Computed values

Q: What does PBEsol give for orthorhombic Si2CGe [Fmm2] (remark: without LO-TO splitting)?
A: The maximum zone-center phonon frequency (no LO-TO splitting) is 682 cm-1.

Q: What does PBEsol give for tetragonal K2SrSnS4 [I-42m] (remark: without LO-TO splitting)?
A: The maximum zone-center phonon frequency (no LO-TO splitting) is 323 cm-1.

Task: estimate the PET-OMat-S (machine-learned potential) result for Sn2Ge7Si3 [P3m1] (remark: without LO-TO splitting).
Answer: maximum zone-center phonon frequency (no LO-TO splitting) 428 cm-1

Q: What does PBEsol give for hexagonal titanium monoselenide (TiSe) [P-6m2] (remark: without LO-TO splitting)?
A: The maximum zone-center phonon frequency (no LO-TO splitting) is 293 cm-1.

Q: What does r2SCAN give for tetragonal Be2SSe [I-42d] (at 15 GPa) (remark: without LO-TO splitting)?
A: The maximum zone-center phonon frequency (no LO-TO splitting) is 721 cm-1.

Task: estimate the PBEsol result for orthorhombic Ba2Au4ZnGaIn2 [C222] (-1% (001) biaxial strain) (remark: without LO-TO splitting).
Answer: maximum zone-center phonon frequency (no LO-TO splitting) 159 cm-1

Q: What does HSE06 give for tetragonal CaTiPt2Ge [I-4m2] (remark: without LO-TO splitting)?
A: The maximum zone-center phonon frequency (no LO-TO splitting) is 277 cm-1.

Task: estimate the r2SCAN result for monoclinic Be2Zn2TeSe3 [Pm] (+2% equibiaxial strain in (100), other strain components zero) (remark: without LO-TO splitting).
Answer: maximum zone-center phonon frequency (no LO-TO splitting) 473 cm-1

Q: What does SevenNet-l3i5 (machine-learned potential) give for tetragonal CaSnTe2 [P4/mmm] (remark: without LO-TO splitting)?
A: The maximum zone-center phonon frequency (no LO-TO splitting) is 147 cm-1.

Task: estimate the PBEsol result for orthorhombic VRu5 [Cmmm] (remark: without LO-TO splitting).
Answer: maximum zone-center phonon frequency (no LO-TO splitting) 245 cm-1

Task: estimate the PBEsol result for rhombohedral Na2LiAg3C6 [R32] (remark: without LO-TO splitting).
Answer: maximum zone-center phonon frequency (no LO-TO splitting) 1977 cm-1

Q: What does PBEsol give for NbCu3 [P4/mmm] (remark: without LO-TO splitting)?
A: The maximum zone-center phonon frequency (no LO-TO splitting) is 254 cm-1.

Task: estimate the PET-OMAD-S (machine-learned potential) result for monoclinic SrZn2PbTeSe3 [Pm] (remark: without LO-TO splitting).
Answer: maximum zone-center phonon frequency (no LO-TO splitting) 230 cm-1

Q: What does PBEsol give for tetragonal AgInGeSe4 [I-4] (remark: without LO-TO splitting)?
A: The maximum zone-center phonon frequency (no LO-TO splitting) is 270 cm-1.

Q: What does r2SCAN give for Cd2Zn3Se5 [R3m] (remark: without LO-TO splitting)?
A: The maximum zone-center phonon frequency (no LO-TO splitting) is 235 cm-1.

Q: What does r2SCAN give for D022 vanadium trialuminide (+0.5% (110) biaxial strain) (remark: without LO-TO splitting)?
A: The maximum zone-center phonon frequency (no LO-TO splitting) is 403 cm-1.